DFT results

DFT-PBEsol gives Fe<sub>2</sub>Co<sub>2</sub>Ni [#107] an elastic constant C<sub>13</sub> of 170.4 GPa, an elastic constant C<sub>33</sub> of 295.3 GPa, an elastic constant C<sub>44</sub> of 127.6 GPa, a largest single-site spin moment (m<sub>max</sub>) of 2.477 Bohr magnetons, a Poisson's ratio (Hill) of 0.318 and a polycrystalline longitudinal sound velocity of 6.016 km s⁻¹.
r2SCAN+rVV10 predicts that RuPtNiAl3 [P4mm] has a calculated bandgap energy of 0.00 eV.